Computed values

Ir on W's site in free-standing monolayer 2H-WS2 was studied in dielectric-dependent range-separated hybrid r²SCAN (remark: a charge is only barely stable), where its equilibrium charge state at midgap equals 0.00 e, its highest thermodynamically stable charge state equals 2 e and its most negative stable charge state equals -1 e.